Crystal  Space group  System  Theory  Remark  Result
KNaPdS2  Cmc21  (010) surface, 22.0 Å film  r²SCAN  -  E_vac − E_CBM 3.4 eV
K2NaTlI4  P2/m  neutral I vacancy (next to 3 K, 2 Na and 1 Tl), 32-atom cell  optB88-vdW  -  net spin magnetic moment per cell 1 μ_B; highest spin moment of any atom 0.454 μ_B
Ti2VSi2Ge  Cmmm  -  r2SCAN+SOC  doubtful: it includes the strain energy of another functional's geometry  formation energy from the elements -0.4 eV per atom
SrAgIn  P31m  Li substituting for Ag (next to 3 In and 6 Sr), 1 in 9  HSE12s  -  D(E) averaged from about 0.4 eV below to about 0.4 eV above E_F 0.521 states/eV per atom